Computed values

triclinic C12H28O4P2PtS4 (space group No. 2) | HSE06 | calculated minimum vertical gap between the valence and conduction bands: 3.85 eV | calculated energy gap including spin-orbit interaction: 3.68 eV | calculated direct gap Eg,dir with spin-orbit coupling included: 3.78 eV
hilgardite-type Pb2B5O9I | HSE06 | calculated minimum vertical gap between the valence and conduction bands: 4.15 eV | calculated energy gap including spin-orbit interaction: 3.41 eV | calculated direct gap Eg,dir with spin-orbit coupling included: 3.45 eV